r²SCAN+rVV10 predicts that a freestanding (011)-oriented monoclinic HfO2 (P21/c) thin film with a thickness of 8 cation layers (37 Å² surface cell, 3 NH3 added to each of the top and bottom faces) (remark: not checked against measurements; sensitive to the arrangement of H) has a spacing between cation layers 7 and 8 (counted from the face with the higher vacuum level) of 1.484 Å.
r²SCAN+rVV10 gives a free-standing (100) slab of polar orthorhombic (Pca21) Hf0.5Zr0.5O2 with 8 cation layers (P ∥ c, alt. Hf/Zr planes, O swapped for 2 F on both sides, 2× per side per 26 Å²) (remark: not checked against measurements) a spacing between cation layers 7 and 8 (counted from the polarization's positive face) of 2.653 Å.
r²SCAN+rVV10 predicts that a free-standing (101) slab of polar orthorhombic (Pca21) ZrO2 with 8 cation layers (polar c axis, 1 O replaced by N on the positive surface and 1 by F on the negative surface per 37 Å² cell) (remark: not checked against measurements) has a spacing between cation layers 7 and 8 (counted from the polarization's positive face) of 1.654 Å.